Computed values

With DFT-PBEsol, we obtain for a neutral vacant oxygen site (Va_O) (site 2 of 5) in ordered Mg0.4Cd0.2Zn0.4O (space group R3m) (pure-element reservoirs, 30-atom supercell) a defect formation energy of 5.4 eV.
With MACE-MPA-0 (machine-learned potential), we obtain for a neutral O vacancy (next to 2 Si and 1 Ti) in TiGeSi2O8 (space group Immm) (36-atom cell, from the pure elements) a defect formation energy of 4.8 eV.
With DFT-PBEsol, we obtain for a neutral vacant aluminum site (Va_Al) in AuGaAl (space group R-3m) (pure-element reservoirs, 24-atom supercell) (remark: doubtful) a defect formation energy of 1.6 eV.
Calculations on a neutral Y vacancy in YSc2AlN4 (space group R3m) (32-atom cell, from the pure elements) with rSCAN (remark: doubtful: it includes the strain energy of another functional's geometry) yield a defect formation energy of 8.0 eV.
Calculations on a neutral N interstitial in Pt (space group Fm-3m) (27-atom cell, from the pure elements) with DFT-r2SCAN yield a defect formation energy of 2.4 eV.
Calculations on a neutral vacant oxygen site (Va_O) (next to 2 Sc) in ScPb2NbO6 (space group Amm2) (pure-element reservoirs, 30-atom supercell) with DFT-r2SCAN yield a defect formation energy of 5.2 eV.
With PET-OMAD-S (machine-learned potential), we obtain for a neutral hafnium antisite on the tantalum site (Hf_Ta) in HfTaN2 (space group P-6m2) (pure-element reservoirs, 36-atom supercell) a defect formation energy of -1.2 eV.
With DFT-PBEsol, we obtain for a neutral vacant strontium site (Va_Sr) in SrGaAl (space group P-6m2) (pure-element reservoirs, 24-atom supercell) a defect formation energy of 3.3 eV.
With DFT-r2SCAN, we obtain for a neutral vacant tin site (Va_Sn) in ordered Sn0.5Ge0.25Si0.25O2 (space group P2/m) (pure-element reservoirs, 48-atom supercell) (remark: doubtful: it includes the strain energy of another functional's geometry) a defect formation energy of 11.9 eV.
Calculations on a neutral Ga vacancy in CuGaAl (space group F-43m) (24-atom cell, from the pure elements) with PET-MAD-S 1.6 (machine-learned potential) yield a defect formation energy of 1.9 eV.
With PBE+D3(BJ), we obtain for a neutral S vacancy in Ga4Se3S (space group P3m1) (32-atom cell, from the pure elements) a defect formation energy of 3.4 eV.
With DFT-PBE, we obtain for a neutral vacant magnesium site (Va_Mg) in strontium magnesium tungstate (Sr2MgWO6) (space group I4/m) (pure-element reservoirs, 40-atom supercell) (remark: doubtful) a defect formation energy of 8.8 eV.
Calculations on a neutral S vacancy in NbSSe (space group P-6m2) (24-atom cell, from the pure elements) with PBE+D3(BJ) yield a defect formation energy of 2.8 eV.
Calculations on a neutral vacant silicon site (Va_Si) (site 1 of 2) in SnSi5C6 (space group P31m) (pure-element reservoirs, 36-atom supercell) with DFT-PBE yield a defect formation energy of 7.8 eV.
Calculations on a neutral vacant oxygen site (Va_O) (site 4 of 4) in ordered YTa0.5Nb0.5O4 (space group P2) (pure-element reservoirs, 24-atom supercell) with DFT-PBE yield a defect formation energy of 6.3 eV.
Calculations on a neutral vacant copper site (Va_Cu) (6-fold site) in Ba2YCu3O8 (space group P4/mmm) (pure-element reservoirs, 28-atom supercell) with DFT (LDA) (remark: doubtful: it includes the strain energy of another functional's geometry) yield a defect formation energy of 4.7 eV.
With MACE-MPA-0 (machine-learned potential), we obtain for a neutral vacant nitrogen site (Va_N) in Ta2W2CN (space group P2/m) (pure-element reservoirs, 24-atom supercell) a defect formation energy of 2.0 eV.
With SevenNet-l3i5 (machine-learned potential), we obtain for a neutral vacant boron site (Va_B) in TaTiB4 (space group P6/mmm) (pure-element reservoirs, 24-atom supercell) a defect formation energy of 1.2 eV.
With vdW-DF-cx, we obtain for a neutral O vacancy (next to 2 Ge and 1 Si) in GeSiO4 (space group Cmmm) (24-atom cell, from the pure elements) (remark: doubtful: it includes the strain energy of another functional's geometry) a defect formation energy of 4.5 eV.
With DFT-PBEsol, we obtain for a neutral vacant gallium site (Va_Ga) in ordered In0.5Ga0.5AlO3 (space group R3) (pure-element reservoirs, 40-atom supercell) a defect formation energy of 9.2 eV.
Calculations on a neutral vacant selenium site (Va_Se) (next to 1 Cd and 3 Hg) in ordered Cd0.5Hg0.5Se (space group P3m1) (pure-element reservoirs, 36-atom supercell) with PET-OMAD-S+D3(BJ) (machine-learned potential) yield a defect formation energy of 1.6 eV.
With PET-OMat-S (machine-learned potential), we obtain for a neutral vacant silicon site (Va_Si) (site 2 of 2) in ordered Sr0.75Ca0.25Si2 (space group R32) (pure-element reservoirs, 24-atom supercell) a defect formation energy of 0.7 eV.
Calculations on a neutral Mg-on-Ge antisite in Mg2GeSiO6 (space group R3) (40-atom cell, from the pure elements) with DFT-r2SCAN (remark: doubtful: it includes the strain energy of another functional's geometry) yield a defect formation energy of 2.5 eV.
With DFT-r2SCAN, we obtain for a neutral vacant strontium site (Va_Sr) in Sr2MnO4 (space group I4/mmm) (pure-element reservoirs, 28-atom supercell) a defect formation energy of 9.2 eV.
With DFT-r2SCAN, we obtain for a neutral Se interstitial in Be4TeSe3 (space group P-43m) (32-atom cell, from the pure elements) a defect formation energy of 2.8 eV.
With DFT-r2SCAN, we obtain for a neutral vacant oxygen site (Va_O) (site 6 of 6) in ordered Ga1.5Al0.5O3 (space group Cm) (pure-element reservoirs, 30-atom supercell) (remark: doubtful: it includes the strain energy of another functional's geometry) a defect formation energy of 6.0 eV.
With DFT (LDA), we obtain for a neutral O vacancy (next to 1 Hf and 2 Sn) in HfSnO4 (space group Cmmm) (24-atom cell, from the pure elements) a defect formation energy of 4.9 eV.
Calculations on a neutral lead self-interstitial (Pb_i) in PbCdSnTe3 (space group P3m1) (pure-element reservoirs, 24-atom supercell) with DFT-PBEsol (remark: doubtful) yield a defect formation energy of 1.4 eV.
With DFT (LDA), we obtain for a neutral aluminum antisite on the indium site (Al_In) (site 3 of 3) in In3GaAl2N6 (space group P3m1) (pure-element reservoirs, 36-atom supercell) (remark: doubtful: it includes the strain energy of another functional's geometry) a defect formation energy of -3.1 eV.
Calculations on a neutral Au vacancy (6-fold site) in SrAu5 (space group P6/mmm) (36-atom cell, Au-rich) with DFT-r2SCAN (remark: doubtful: it includes the strain energy of another functional's geometry) yield a defect formation energy of 0.3 eV.
With MACE-MPA-0+D3(BJ) (machine-learned potential), we obtain for a neutral lithium antisite on the sodium site (Li_Na) in ordered Na0.5Li0.5Ta0.5Nb0.5O3 (space group R3) (pure-element reservoirs, 40-atom supercell) a defect formation energy of -0.3 eV.
With MACE-MPA-0 (machine-learned potential), we obtain for a neutral antimony antisite on the boron site (Sb_B) in GaBSb2 (space group R3m) (pure-element reservoirs, 28-atom supercell) a defect formation energy of -0.8 eV.